First-principles data

Within r²SCAN, Zr6GeN2Te (space group Pmmn) (face: (0 0 1)) is found to have an area-averaged γ of the equilibrium crystal shape (ECS) of 1.38 J/m², an area fraction of the dominant facet family in the Wulff shape of 30 %, a flatness of the equilibrium crystal shape of 1.53, a crystal elongation from the Wulff construction of 1.26, an ECS sphericity of 0.89 and a nanoparticle formation energy (size 5 nm) of -1.053 eV/atom.
Within r²SCAN, ferropseudobrookite (ferrous dititanate) is found to have an area-averaged γ of the equilibrium crystal shape (ECS) of 0.87 J/m², an area fraction of the dominant facet family in the Wulff shape of 43 %, a flatness of the equilibrium crystal shape of 1.04, a crystal elongation from the Wulff construction of 1.08, an ECS sphericity of 0.89 and a nanoparticle formation energy (size 5 nm) of -2.752 eV/atom.
Within r2SCAN+rVV10, K2NaY5Bi4Se2 (space group R-3m) is found to have an area-averaged γ of the equilibrium crystal shape (ECS) of 0.35 J/m², an area fraction of the dominant facet family in the Wulff shape of 54 %, a flatness of the equilibrium crystal shape of 2.59, a crystal elongation from the Wulff construction of 1, an ECS sphericity of 0.73 and a nanoparticle formation energy (size 5 nm) of -1.086 eV/atom.
Within r2SCAN+rVV10, CsSnGeSiP3 (space group C2/m) is found to have an area-averaged γ of the equilibrium crystal shape (ECS) of 0.32 J/m², an area fraction of the dominant facet family in the Wulff shape of 38 %, a flatness of the equilibrium crystal shape of 1.22, a crystal elongation from the Wulff construction of 2.06, an ECS sphericity of 0.82 and a nanoparticle formation energy (size 5 nm) of -0.225 eV/atom.
Within r²SCAN, Ra2SnO4 (space group I4/mmm) is found to have an area-averaged γ of the equilibrium crystal shape (ECS) of 0.68 J/m², an area fraction of the dominant facet family in the Wulff shape of 52 %, a flatness of the equilibrium crystal shape of 2.07 and a crystal elongation from the Wulff construction of 1.
theta-aluminium oxide (space group C2/m) was studied in r²SCAN (remark: with most of the surface rearranged), where its area-averaged γ of the equilibrium crystal shape (ECS) equals 1.05 J/m², its area fraction of the dominant facet family in the Wulff shape equals 47 %, its flatness of the equilibrium crystal shape equals 1.41, its crystal elongation from the Wulff construction equals 1.1, its ECS sphericity equals 0.81 and its nanoparticle formation energy (size 5 nm) equals -3.197 eV/atom. When Al2O3 (phase not stated) is measured, the mean surface energy is 0.905 J/m² (polycrystal).
Within r²SCAN, Hf2Si3 (space group P-4m2) is found to have an area-averaged γ of the equilibrium crystal shape (ECS) of 1.11 J/m², an area fraction of the dominant facet family in the Wulff shape of 47 %, a flatness of the equilibrium crystal shape of 1.29, a crystal elongation from the Wulff construction of 1, an ECS sphericity of 0.87 and a nanoparticle formation energy (size 5 nm) of -0.206 eV/atom.
BeKB3O6 (space group C222_1) was studied in r²SCAN, where its area-averaged γ of the equilibrium crystal shape (ECS) equals 0.31 J/m², its area fraction of the dominant facet family in the Wulff shape equals 69 %, its flatness of the equilibrium crystal shape equals 1.51, its crystal elongation from the Wulff construction equals 1.08 and its nanoparticle formation energy (size 5 nm) equals -2.540 eV/atom.
Within r2SCAN+rVV10, Ta2O5 (tantalum(V) oxide) (space group I4/mmm) is found to have an area-averaged γ of the equilibrium crystal shape (ECS) of 0.51 J/m², an area fraction of the dominant facet family in the Wulff shape of 68 %, a flatness of the equilibrium crystal shape of 1, a crystal elongation from the Wulff construction of 1.79, an ECS sphericity of 0.85 and a nanoparticle formation energy (size 5 nm) of -2.890 eV/atom.
Within r2SCAN+rVV10, In3N2 (space group P3m1) is found to have an area-averaged γ of the equilibrium crystal shape (ECS) of 0.88 J/m², an area fraction of the dominant facet family in the Wulff shape of 51 %, a flatness of the equilibrium crystal shape of 2.01, a crystal elongation from the Wulff construction of 1, an ECS sphericity of 0.82 and a nanoparticle formation energy (size 5 nm) of 0.073 eV/atom.
RuNdSiH (space group P4/nmm) (face: (0 0 1)) was studied in r²SCAN, where its area-averaged γ of the equilibrium crystal shape (ECS) equals 1.49 J/m², its area fraction of the dominant facet family in the Wulff shape equals 28 %, its flatness of the equilibrium crystal shape equals 1.5, its crystal elongation from the Wulff construction equals 1, its ECS sphericity equals 0.93 and its nanoparticle formation energy (size 5 nm) equals -0.644 eV/atom.
Within r2SCAN+rVV10, Zn3Pt4Ba5K3C12P (space group P3m1) is found to have an area-averaged γ of the equilibrium crystal shape (ECS) of 0.48 J/m², an area fraction of the dominant facet family in the Wulff shape of 72 %, a flatness of the equilibrium crystal shape of 4.98, a crystal elongation from the Wulff construction of 1, an ECS sphericity of 0.62 and a nanoparticle formation energy (size 5 nm) of -0.278 eV/atom.
Within r²SCAN, Hf (space group Amm2) is found to have an area-averaged γ of the equilibrium crystal shape (ECS) of 1.68 J/m², an area fraction of the dominant facet family in the Wulff shape of 33 %, a flatness of the equilibrium crystal shape of 1.43, a crystal elongation from the Wulff construction of 1.04, an ECS sphericity of 0.90 and a nanoparticle formation energy (size 5 nm) of 0.416 eV/atom.
Within r2SCAN+rVV10, Zr12CsSi12Te8Se4I (space group Cmmm) is found to have an area-averaged γ of the equilibrium crystal shape (ECS) of 0.41 J/m², an area fraction of the dominant facet family in the Wulff shape of 78 %, a flatness of the equilibrium crystal shape of 7.19, a crystal elongation from the Wulff construction of 1.01, an ECS sphericity of 0.52 and a nanoparticle formation energy (size 5 nm) of -0.913 eV/atom.
La4IrCu2Si3HBr (space group P3m1) was studied in r²SCAN, where its area-averaged γ of the equilibrium crystal shape (ECS) equals 0.53 J/m², its area fraction of the dominant facet family in the Wulff shape equals 64 %, its flatness of the equilibrium crystal shape equals 4.1, its crystal elongation from the Wulff construction equals 1, its ECS sphericity equals 0.68 and its nanoparticle formation energy (size 5 nm) equals -0.807 eV/atom.
Within r²SCAN, CaNb3O6 (space group P6322) (remark: with most of the surface rearranged) is found to have an area-averaged γ of the equilibrium crystal shape (ECS) of 1.33 J/m², a crystal elongation from the Wulff construction of 1, an ECS sphericity of 0.96 and a nanoparticle formation energy (size 5 nm) of -2.706 eV/atom.
Hg2Hf5B8 (space group P-3m1) was studied in r²SCAN, where its area-averaged γ of the equilibrium crystal shape (ECS) equals 1.75 J/m², its area fraction of the dominant facet family in the Wulff shape equals 53 %, its flatness of the equilibrium crystal shape equals 2.48, its crystal elongation from the Wulff construction equals 1, its ECS sphericity equals 0.81 and its nanoparticle formation energy (size 5 nm) equals -0.672 eV/atom.
ScPSe (space group Pnma) was studied in PBEsol, where its area-averaged γ of the equilibrium crystal shape (ECS) equals 0.48 J/m², its area fraction of the dominant facet family in the Wulff shape equals 55 %, its flatness of the equilibrium crystal shape equals 2.84, its crystal elongation from the Wulff construction equals 1.01, its ECS sphericity equals 0.74 and its nanoparticle formation energy (size 5 nm) equals -1.265 eV/atom.
SrB2O4 (strontium metaborate) (space group Pbcn) was studied in r²SCAN, where its area-averaged γ of the equilibrium crystal shape (ECS) equals 0.59 J/m², its area fraction of the dominant facet family in the Wulff shape equals 43 %, its flatness of the equilibrium crystal shape equals 1.78, its crystal elongation from the Wulff construction equals 1.23, its ECS sphericity equals 0.81 and its nanoparticle formation energy (size 5 nm) equals -2.848 eV/atom.
Al3LiP2Te2 (space group P-4m2) (face: (0 0 1)) was studied in r2SCAN+rVV10 (remark: with most of the surface rearranged), where its area-averaged γ of the equilibrium crystal shape (ECS) equals 0.65 J/m², its area fraction of the dominant facet family in the Wulff shape equals 45 %, its flatness of the equilibrium crystal shape equals 2.06, its crystal elongation from the Wulff construction equals 1, its ECS sphericity equals 0.86 and its nanoparticle formation energy (size 5 nm) equals -0.595 eV/atom.
Within r2SCAN+rVV10, In3CdSbTe4 (space group Pa-3) is found to have an area-averaged γ of the equilibrium crystal shape (ECS) of 0.40 J/m², an area fraction of the dominant facet family in the Wulff shape of 54 %, a flatness of the equilibrium crystal shape of 1, a crystal elongation from the Wulff construction of 1, an ECS sphericity of 0.94 and a nanoparticle formation energy (size 5 nm) of -0.266 eV/atom.
Within r²SCAN, scheelite-type sodium rhenate(VII) is found to have an area-averaged γ of the equilibrium crystal shape (ECS) of 0.23 J/m², an area fraction of the dominant facet family in the Wulff shape of 39 %, a flatness of the equilibrium crystal shape of 1, a crystal elongation from the Wulff construction of 1.06, an ECS sphericity of 0.94 and a nanoparticle formation energy (size 5 nm) of -1.958 eV/atom.
BiAs3O6 (space group P2_12_12_1) was studied in r2SCAN+rVV10, where its area-averaged γ of the equilibrium crystal shape (ECS) equals 0.31 J/m², its area fraction of the dominant facet family in the Wulff shape equals 55 %, its flatness of the equilibrium crystal shape equals 1.38, its crystal elongation from the Wulff construction equals 1.75, its ECS sphericity equals 0.81 and its nanoparticle formation energy (size 5 nm) equals -1.252 eV/atom.
Within r²SCAN, Ni2Fe3Ca (space group P6/mmm) is found to have an area-averaged γ of the equilibrium crystal shape (ECS) of 1.65 J/m², an area fraction of the dominant facet family in the Wulff shape of 26 %, a flatness of the equilibrium crystal shape of 1, a crystal elongation from the Wulff construction of 1.18, an ECS sphericity of 0.97 and a nanoparticle formation energy (size 5 nm) of 0.248 eV/atom.
Nb5Ge3 (space group P4mm) was studied in r²SCAN, where its area-averaged γ of the equilibrium crystal shape (ECS) equals 1.35 J/m², its area fraction of the dominant facet family in the Wulff shape equals 50 %, its flatness of the equilibrium crystal shape equals 2, its crystal elongation from the Wulff construction equals 1, its ECS sphericity equals 0.80 and its nanoparticle formation energy (size 5 nm) equals -0.067 eV/atom.
Within r²SCAN, HfThN2 (space group R-3m) is found to have an area-averaged γ of the equilibrium crystal shape (ECS) of 1.49 J/m², an area fraction of the dominant facet family in the Wulff shape of 86 %, a flatness of the equilibrium crystal shape of 1, a crystal elongation from the Wulff construction of 1.03 and a nanoparticle formation energy (size 5 nm) of -1.614 eV/atom.
Within r²SCAN, CdZrScB3 (space group P-3m1) is found to have an area-averaged γ of the equilibrium crystal shape (ECS) of 1.39 J/m², an area fraction of the dominant facet family in the Wulff shape of 54 %, a flatness of the equilibrium crystal shape of 2.67, a crystal elongation from the Wulff construction of 1, an ECS sphericity of 0.79 and a nanoparticle formation energy (size 5 nm) of -0.622 eV/atom.
ReMo2Ca2TlO12 (space group C2/c) was studied in r²SCAN, where its area-averaged γ of the equilibrium crystal shape (ECS) equals 0.21 J/m², its area fraction of the dominant facet family in the Wulff shape equals 63 %, its flatness of the equilibrium crystal shape equals 3.91, its crystal elongation from the Wulff construction equals 1.09 and its nanoparticle formation energy (size 5 nm) equals -2.334 eV/atom.
Within r²SCAN, PaAgO3 (space group Pnma) is found to have an area-averaged γ of the equilibrium crystal shape (ECS) of 1.01 J/m², an area fraction of the dominant facet family in the Wulff shape of 47 %, a flatness of the equilibrium crystal shape of 1.07, a crystal elongation from the Wulff construction of 1, an ECS sphericity of 0.94 and a nanoparticle formation energy (size 5 nm) of -2.598 eV/atom.
Within r²SCAN, CdPt4BaB2 (space group I-42m) (face: (0 0 1)) is found to have an area-averaged γ of the equilibrium crystal shape (ECS) of 0.97 J/m², a flatness of the equilibrium crystal shape of 1.59, a crystal elongation from the Wulff construction of 1, an ECS sphericity of 0.89, a nanoparticle formation energy (size 5 nm) of -0.400 eV/atom and an area fraction of {001} facets in the Wulff shape of 21 %.
Within r²SCAN, ordered Hf0.5Zr0.5O2 (space group I-4m2) is found to have an area-averaged γ of the equilibrium crystal shape (ECS) of 1.11 J/m², an area fraction of the dominant facet family in the Wulff shape of 82 %, a flatness of the equilibrium crystal shape of 1, a crystal elongation from the Wulff construction of 1.24, an ECS sphericity of 0.88 and a nanoparticle formation energy (size 5 nm) of -3.597 eV/atom.
Within r²SCAN, KNaBa4C12H7 (space group P3m1) is found to have an area-averaged γ of the equilibrium crystal shape (ECS) of 0.34 J/m², an area fraction of the dominant facet family in the Wulff shape of 81 %, a flatness of the equilibrium crystal shape of 8.83, a crystal elongation from the Wulff construction of 1 and an ECS sphericity of 0.47.